| formula | case | theory | r_Ni–Cl (bond cleaved in the reaction) [Å] | MBO(Ni–Cl) for the bond broken during the reaction | r_H–O (bond cleaved in the reaction) [Å] | MBO(H–O) for the bond broken during the reaction | d(Ni–O) for the bond formed by the reaction [Å] | Mayer bond order (MBO) of the Ni–O bond created during the reaction |
|---|---|---|---|---|---|---|---|---|
| the reactant complex of the gas-phase protolysis NiCl2 + CH3CH2OH → Ni(CH3CH2O)Cl + HCl | triplet | ωB97X-D3(BJ) | 2.14 | 0.96 | 0.97 | 0.94 | 2.02 | 0.37 |